mu-phase Ta7Ni6 by PBEsol+DMFT → computed band gap Eg 0.0 eV
trigonal Ca3N2 (calcium nitride) (No. 164), (10-11) face, film thickness 14.8 Å by r2SCAN+D3(BJ) → conduction band minimum below the vacuum level 1.3 eV
tetragonal Cu1 Pt9 Sn2 (No. 123), zinc incorporated on the platinum sublattice (site 4 of 4), sublattice concentration 1/18 by HSE → energy of substitution -1.2 eV
monoclinic Mo1 Pt4 (No. 12), zinc incorporated on the platinum sublattice, sublattice concentration 1/24 by HSE → N(E) within ~0.4 eV of EF 0.554 states/eV per atom
monoclinic Ca3V2O8 (calcium orthovanadate) (No. 12), palladium incorporated on the calcium sublattice (site 1 of 2), sublattice concentration 1/12 by HSE → a 10.03 Å, unit-cell edge length b 5.522 Å, unit-cell edge length c 6.673 Å, change in average atomic volume -0.412 %
trigonal Hf4 S2 Se8 Zr1 (No. 156) by RS-DDH → computed widest band gap in the vicinity of the Fermi level 0.879 eV, computed energy of the lowest unoccupied state relative to the highest occupied state 0.879 eV
LiSnBr3 (Cmc21), sheet, 1 layer by HSE12 → IP 7.1 eV
triclinic Al4 B1 Ga1 P6 (No. 1), lead incorporated on the aluminum sublattice (site 2 of 4), sublattice concentration 1/8 by WC (remark: doubtful: it includes the strain energy of another functional's geometry) → energy of substitution 2.3 eV
tetragonal Al1 Mg4 Pt5 (No. 123), indium incorporated on the aluminum sublattice, sublattice concentration 1/4 by HISS → N(E) within ~0.4 eV of EF 0.193 states/eV per atom
(100) orthorhombic Ge2 Pd2 Pt1 surface (No. 36), film thickness 3.8 Å by HSE → N(E) within ~0.2 eV of EF 0.461 states/eV per atom
tetragonal MnC4N6 (manganese(II) dicyanamide) (No. 136), oxygen incorporated on the nitrogen sublattice (next to 1 C), sublattice concentration 1/24 by r²SCAN (remark: not the ground state; doubtful: the cell isn't fully relaxed) → computed widest band gap in the vicinity of the Fermi level 1.893 eV, computed energy of the lowest unoccupied state relative to the highest occupied state 1.893 eV
orthorhombic Mo1 Nb6 W1 (No. 65) by SOGGA → volume per atom 17 Å³/atom
orthorhombic Se1 Te3 W2 (No. 26) by rVV10 → B0 42 GPa
OsAl2 (I4/mmm), (001) surface, 8.3 Å film by TASK → computed band gap Eg 0.0 eV
tetragonal Ba4 O10 Sc3 (No. 139), neutral vacant barium site (9-fold site), calculated in a cell of 34 atoms by HSE12 → N(E) within ~0.4 eV of EF 0.610 states/eV per atom
(11-20) hexagonal Mo2 Ni1 Ru3 surface (No. 187), film thickness 4.1 Å by r²SCAN → N(E) within ~0.2 eV of EF 0.935 states/eV per atom, near-EF spin polarization -14.44 %, largest local magnetic moment (spin contribution) 0.799 Bohr magnetons